First-principles data

Task: estimate the HSE06 result for an O vacancy near the SiO<sub>2</sub>/Si<sub>0.75</sub>Ge<sub>0.25</sub>(110) interface, with Si<sub>0.75</sub>Ge<sub>0.25</sub> strained to Si (layer: amorphous SiO<sub>2</sub>, distance from interface 2: 3.4 Å, bonded atoms: 2 Si) (remark: one site in one model; the carrier is trapped on other atoms nearby; its rebonding leaves an atom further out short of a bond; this method missed its lab check).
Answer: isotropic 29Si hyperfine splitting constant of the atom bearing the most spin density, in the +1 charge state -242.6 MHz

Q: What does HSE06 give for a vacancy on an O site near the interface of SiO<sub>2</sub> with polar-face 4H-SiC (structure model 3) (3.8 Å inside the amorphous SiO<sub>2</sub> layer from interface 1, which it forms with the Si face ((0001)) of 4H-SiC, at a site with 2 bonds to Si) (remark: one site in one model; the carrier is trapped on other atoms nearby; its rebonding leaves an atom further out short of a bond; this method missed its lab check)?
A: The isotropic 29Si hyperfine splitting constant of the atom bearing the most spin density, in the +1 charge state is -959.1 MHz.